Simulation summary

The reaction O-H* + Si(OH)(OtBu)3 → O-Si(OtBu)3* + H2O (Si(OH)(OtBu)3 = tris(tert-butoxy)(hydroxy)silane) on methylated a-SiO2 representing SiOCH, with surface densities of 2.8 nm⁻² for Si-CH3 and 1.4 nm⁻² for OH (1.45 nm² supercell) was studied in HSE06-D3(BJ)//r²SCAN+rVV10 (remark: r2SCAN+rVV10 missed its lab check on barriers; one patch of a glass that a learned potential made; the slab may have a lower form), where its activation barrier from the adsorbed state equals 1.73 eV and its transition-state energy relative to the separated reactants equals 0.54 eV.

The reaction Si-H* + hexyne → Si-(hexyne·H)* (hexyne = 3-hexyne) on Si(100)-2×1:H, with a single H on every dimer atom (1.18 nm² supercell) was studied in HSE06-D3(BJ)//r²SCAN+rVV10 (remark: r2SCAN+rVV10 missed its lab check on barriers; a higher saddle may lie on the way; an unconfirmed saddle), where its activation barrier from the adsorbed state equals 1.34 eV and its transition-state energy relative to the separated reactants equals 0.87 eV.